Computed values

Within r²SCAN+rVV10, dimethylbis(methylcyclopentadienyl)hafnium adsorbed on a full inhibitor layer of acetic acid (bound by AcOH → C2H3O2* + ½ H2; 7.4 per nm²), less one molecule per cell, on clean W(110) (1.48 nm² surface unit cell) (remark: its electronic state is in doubt) is found to have a shortest distance from the molecule's H to an inhibitor's H of 2.31 Å, a height of the precursor's Hf above the undisturbed layer's top heavy atom of 4.4 Å and a net Bader charge of the adsorbed molecule of 0.01 e.
Within transition-state theory on rev-vdW-DF2//r²SCAN+rVV10, the reaction O-H* + MoCl5 → O-MoCl4* + HCl at a full inhibitor layer of FC6H4NH2 (bound by FC6H4NH2 + OH* → C6H5NF* + H2O; 3.6 per nm²), less one molecule per cell, on amorphous Al2O3 with 7.2 OH per nm² (1.11 nm² cell, gas at 10 Pa) (remark: not checked against measurements; one patch of a glass that a learned potential made; other bonds change too; the slab has a lower form; with estimated vibrations) is found to have a log10 of the net rate per site in s⁻¹, ignoring competing reactions (250 °C) of 1.6, a log10 of the net rate per site in s⁻¹, ignoring competing reactions (400 °C) of 1.0 and a log10 of the net rate per site in s⁻¹, ignoring competing reactions (550 °C) of 0.7.